{"formula": "MnNiF6", "sg": "R-3", "xc": "DFT-HSE06", "calculated direct gap E_g^dir [eV]": 4.51, "density ρ [g/cm^3]": 3.86, "E_hull (compound itself excluded from the hull) [meV per atom]": -74}
{"formula": "W2HoLiO8", "sg": "P2/c", "xc": "DFT-HSE06", "remark": "4f levels left out", "calculated direct gap E_g^dir [eV]": 5.21}
{"formula": "Cu4Nb5Si4", "sg": "I4/m", "xc": "DFT-r2SCAN", "bulk modulus K [GPa]": 194}
{"formula": "Al2CS", "sg": "P-3m1", "xc": "DFT-HSE06", "calculated direct gap E_g^dir [eV]": 4.07}
{"formula": "AlRb2H5", "sg": "P4/mmm", "xc": "DFT-r2SCAN", "density ρ [g/cm^3]": 2.43, "E_hull (compound itself excluded from the hull) [meV per atom]": -6, "cohesive energy [eV/atom]": 2.41}
{"formula": "MoNb2Hf", "sg": "Immm", "case": "(013) slab", "xc": "DFT-r2SCAN", "work function Φ [eV]": 3.71}
{"formula": "Mn2Sr2O5", "sg": "Pbam", "xc": "r2SCAN+U", "shear modulus G [GPa]": 81, "Young's modulus (Y) [GPa]": 199}
{"formula": "BeLiSb", "sg": "P63mc", "case": "(10-10) slab", "xc": "DFT-r2SCAN", "surface energy per unit area [J/m^2]": 0.67}
{"formula": "Al3Zr5N", "sg": "P63/mcm", "case": "(10-12) slab", "xc": "DFT-r2SCAN", "surface energy per unit area [J/m^2]": 1.86}
{"formula": "ZnCu2SiTe4", "sg": "I-4", "xc": "DFT-HSE06", "calculated direct gap E_g^dir [eV]": 1.44, "expt.": "ZnCu2SiTe4 (stannite, I-42m): band gap 1.47 eV (300 K, direct)"}
{"formula": "CaTeO3 (calcium tellurite)", "sg": "P21", "xc": "diffusion Monte Carlo on cohesion (with LDA's fixed nodes, against r2SCAN)", "diffusion Monte Carlo correction to the cohesive energy [eV/atom]": -0.24}
{"formula": "Sc4SbS3", "sg": "P63/mmc", "xc": "DFT-r2SCAN", "shear modulus G [GPa]": 57, "Young's modulus (Y) [GPa]": 143}
{"formula": "MnGe2Se4", "sg": "R-3m", "xc": "DFT-HSE06", "calculated bandgap energy [eV]": 0.00}
{"formula": "Ruddlesden–Popper Ti2Sr3O7", "sg": "I4/mmm", "xc": "DFT-r2SCAN", "formation energy per atom [eV/atom]": -3.40}
{"formula": "Be2MgSe3", "sg": "Cmc21", "xc": "DFT-r2SCAN", "density ρ [g/cm^3]": 3.89, "cohesive energy [eV/atom]": 3.90}
{"formula": "AlCdSbTe", "sg": "R3m", "xc": "r2SCAN+rVV10", "magnetization M [Bohr magnetons per atom]": 0.00}